Crystal & Space group & System & Method & Remark & Result & observed \\
\hline
Li2LuSiN3 & C2/m & - & DFT (r2SCAN) & - & cell volume per atom 11 A^3/atom & - \\
cubic SnInIr & No. 216 & (111) facet & DFT (r2SCAN) & on the In side of (111), nearest to Ir & H$_2$ dissociation barrier starting from the gas-phase molecule at the r2SCAN level 0.36 eV; r2SCAN transition-state energy for H$_2$ dissociation 0.36 eV & - \\
tetragonal Be$_8$Se$_3$S$_5$ & No. 81 & - & hybrid DFT (HSE06) & - & calculated E$_g$^dir 3.69 eV; calculated band-gap energy (incl. SOC) 3.61 eV; ρ$_{calc}$ 3.19 g/cc; energy relative to competing phases 12 meV/atom & - \\
monoclinic Al$_4$Pd$_2$Ni$_{13}$Ta & No. 12 & - & DFT (r2SCAN) & - & cell volume per atom 12 A^3/atom & - \\
tetragonal DyLaO$_2$Cl$_2$ & No. 99 & (100) facet & r2SCAN+rVV10 & - & surface energy per unit area 1.0 J/m2 & - \\
cubic Y2O3 & Ia-3 & - & hybrid DFT (HSE06) & - & calculated VBM–CBM gap 5.7 eV & band gap = 5.8 eV \\
orthorhombic Cr$_8$Sr$_5$RbP$_8$ & No. 38 & - & r2SCAN+rVV10 & - & ρ$_{calc}$ 4.02 g/cc; energy relative to competing phases 19 meV/atom; cohesive energy E$_c$ 3.88 eV/atom; DOS at the Fermi level 0.40 per eV per atom & - \\
hexagonal ArHgXe$_{34}$ & No. 187 & (11$\bar{2}$1) facet & r2SCAN+rVV10 & - & surface energy per unit area 0.1 J/m2 & - \\